DFT results

A Ge$_\text{C}$ center (site 2 of 2) in Al$_{3}$Ti$_{2}$Hf$_{4}$C$_{3}$ [C2/c] (1 out of 6) was studied in PET-OMAD-S (machine-learned potential), where its ΔE$_{sub}$ equals 2.99 eV.
Within HSE06, In substituting for Mg in MgZnS2 [P-4m2] (1 in 8) (remark: doubtful: it includes the strain energy of another functional's geometry) is found to have a ΔE$_{sub}$ of 3.23 eV.
Ga substituting for Ge (site 5 of 5) in GeC [P3m1] (1 in 15) was studied in r2SCAN, where its ΔE$_{sub}$ equals 0.89 eV.
A C$_\text{N}$ center in uranium dinitride [Fm$\bar{3}$m] (1 out of 32) was studied in HSE06, where its ΔE$_{sub}$ equals 3.95 eV.
Within PBEsol, a Si$_\text{Al}$ center in copper(II) aluminate [I4$_{1}$/amd] (1 out of 8) is found to have a ΔE$_{sub}$ of -0.30 eV.
Within PET-OMat-S (machine-learned potential), Sb substituting for Te in Pd2MnTe4 [I41/amd] (1 in 16) is found to have a ΔE$_{sub}$ of 0.29 eV.
Within r2SCAN+rVV10, an Al$_\text{In}$ center (site 3 of 4) in Ga$_{3}$In$_{4}$As$_{7}$ [Cm] (1 out of 12) (remark: doubtful: it includes the strain energy of another functional's geometry) is found to have a ΔE$_{sub}$ of -0.53 eV.
A Se$_\text{Sb}$ center (site 1 of 4) in Al$_{6}$NAsSb$_{4}$ [C2] (1 out of 16) was studied in HSE06, where its ΔE$_{sub}$ equals -1.12 eV.